Simulation summary

| formula | method | remark | migration barrier of the W vacancy [eV] | migration barrier of the W self-interstitial [eV] |
|---|---|---|---|---|
| volume self-diffusion in tungsten | RPBE | the same calculation in r2SCAN missed its lab check | 1.69 | 0.00 |